{"formula": "clean GaAs(001)-c(4×4)β, strained by +3.0% in its plane", "case": "neutral Al atom on Ga's site, in-plane supercell area 1.35 nm²", "xc": "rev-vdW-DF2//r2SCAN+rVV10", "remark": "r2SCAN+rVV10 missed its lab check", "segregation energy from the ninth atomic layer to the third atomic layer (negative if favourable) [eV]": 0.05, "segregation energy from the ninth atomic layer to the fifth atomic layer (negative if favourable) [eV]": 0.00, "segregation energy from the ninth atomic layer to the seventh atomic layer (negative if favourable) [eV]": 0.00}